Calculated properties

HSE06 run on TaAl in P213, on the lattice of TaSi finished: density of states N(E) averaged over approximately EF ± 0.2 eV = 0.517 states/eV per atom
HSEsol+SOC run on cubic Ti₃Pt intermetallic in Pm-3n finished: density of states N(E) averaged over approximately EF ± 0.2 eV = 0.865 states/eV per atom
r2SCAN run on Al2SbAs in P4/mmm, +2.4% uniaxial strain along [110] finished: density of states N(E) averaged over approximately EF ± 0.2 eV = 0.486 states/eV per atom, average Fermi velocity = 6.066 10⁵ m/s, σ (uniaxial, tension positive) = 2.623 GPa
optB88-vdW run on rhombohedral vanadium iron fluoride VFeF₆ in R-3, (0001) plane strained biaxially by +2% finished: density of states N(E) averaged over approximately EF ± 0.2 eV = 0.581 states/eV per atom, spin polarization around the Fermi energy = -100 %, largest local magnetic moment (spin contribution) = 3.852 Bohr magnetons
LDA (VWN) run on hexagonal YAlGa intermetallic in P-6m2, in the unit cell of YAlSi finished: density of states N(E) averaged over approximately EF ± 0.2 eV = 0.481 states/eV per atom, average Fermi velocity = 5.461 10⁵ m/s
HISS run on Cr3Si-type V₃Ge, under uniaxial strain of +2.4% in the [110] direction finished: density of states N(E) averaged over approximately EF ± 0.2 eV = 0.588 states/eV per atom, strain energy per atom = 0.559 meV atom⁻¹, σ (uniaxial, tension positive) = 2.028 GPa
PBEsol run on tetragonal Mo₃Cu₂Al intermetallic in P4/mmm finished: density of states N(E) averaged over approximately EF ± 0.2 eV = 0.578 states/eV per atom, isotropic shear modulus μ (Hill approximation) = 58.42 GPa, E_Hill = 160.5 GPa, c11 = 347.7 GPa, c12 = 128.8 GPa, c13 = 170.7 GPa
LDA run on orthorhombic Fe₅Sn intermetallic in Cmmm finished: density of states N(E) averaged over approximately EF ± 0.2 eV = 1.079 states/eV per atom, spin polarization around the Fermi energy = -33.32 %, largest local magnetic moment (spin contribution) = 2.469 Bohr magnetons
optB86b-vdW run on hexagonal MnIn intermetallic in P6/mmm, under uniaxial strain of +1% in the [11-20] direction finished: density of states N(E) averaged over approximately EF ± 0.2 eV = 1.236 states/eV per atom, spin polarization around the Fermi energy = -55.21 %, largest local magnetic moment (spin contribution) = 3.139 Bohr magnetons
r2SCAN run on tetragonal Pt₄Pd₃In intermetallic in I4/mmm, in the unit cell of Pt₄Pd₃Al finished: density of states N(E) averaged over approximately EF ± 0.2 eV = 1.122 states/eV per atom
vdW-DF-cx run on tetragonal Ag₂CuSiTe₄ in I-42m finished: density of states N(E) averaged over approximately EF ± 0.2 eV = 0.510 states/eV per atom
LDA run on IrPt2Ag in Pmmm, on the lattice of IrPt2Cu finished: density of states N(E) averaged over approximately EF ± 0.2 eV = 1.115 states/eV per atom, average Fermi velocity = 2.843 10⁵ m/s
LDA run on monoclinic AuAsS₂ in Cm, in the unit cell of AuPS₂ finished: density of states N(E) averaged over approximately EF ± 0.2 eV = 0.116 states/eV per atom, average Fermi velocity = 4.090 10⁵ m/s
HSE06 run on AuAgSn in P4/nmm finished: density of states N(E) averaged over approximately EF ± 0.2 eV = 0.284 states/eV per atom
r2SCAN+SOC run on cubic LaAgCu₄ intermetallic in F-43m finished: density of states N(E) averaged over approximately EF ± 0.2 eV = 0.508 states/eV per atom
WC run on Sr2CdAu in Amm2, on the lattice of Sr2MgAu finished: density of states N(E) averaged over approximately EF ± 0.2 eV = 0.634 states/eV per atom, average Fermi velocity = 4.512 10⁵ m/s
MS0 run on tetragonal AgCu₂AuSn₂ intermetallic in I4mm finished: density of states N(E) averaged over approximately EF ± 0.2 eV = 0.299 states/eV per atom
SCAN run on tetragonal ScIn₂Al intermetallic in P4/mmm finished: density of states N(E) averaged over approximately EF ± 0.2 eV = 0.440 states/eV per atom
HISS run on tetragonal lanthanum tin selenide La₄SnSe₃ in I4/mmm, under uniaxial strain of +1.6% in the [100] direction finished: density of states N(E) averaged over approximately EF ± 0.2 eV = 0.334 states/eV per atom, strain energy per atom = 3.523 meV atom⁻¹, σ (uniaxial, tension positive) = 2.285 GPa
r2SCAN+SOC run on cubic vanadium rhodium antimonide VRhSb in F-43m, pressurized to 2.5 GPa finished: density of states N(E) averaged over approximately EF ± 0.2 eV = 0.694 states/eV per atom, largest local magnetic moment (spin contribution) = 1.250 Bohr magnetons, largest magnitude of the atomic orbital moment μL = 0.021 Bohr magnetons
LDA run on tetragonal zirconium arsenide Zr₂As in I4/mmm, pressurized to 4 GPa finished: density of states N(E) averaged over approximately EF ± 0.2 eV = 0.557 states/eV per atom
HSE06 run on tetragonal BaCa₂Mg intermetallic in P4/mmm finished: density of states N(E) averaged over approximately EF ± 0.2 eV = 1.050 states/eV per atom, average Fermi velocity = 3.260 10⁵ m/s, isotropic shear modulus μ (Hill approximation) = 8.87 GPa, E_Hill = 22.33 GPa, c11 = 24.13 GPa, c12 = 6.92 GPa
OFR2 run on Hf2ZrN in Cmmm finished: density of states N(E) averaged over approximately EF ± 0.2 eV = 0.441 states/eV per atom, average Fermi velocity = 4.004 10⁵ m/s
LDA (VWN) run on tetragonal Al₄Ga intermetallic in I4/m finished: density of states N(E) averaged over approximately EF ± 0.2 eV = 0.389 states/eV per atom